First-principles data

Si (#166), point defect Ga_Si, under -2.4% of biaxial strain in the (111) plane, 1 in 32 | PW91 (remark: doubtful: it includes the strain energy of another functional's geometry) | ΔE_sub: 0.63 eV
B2 LiMg | GGA-PBE | B_0: 26 GPa